{"formula": "Ga₂Al₄N₃As₃", "sg": "Pmm2", "xc": "hybrid DFT (HSE06)", "remark": "doubtful: it includes the strain energy of another functional's geometry", "formation enthalpy [eV per atom]": -0.6}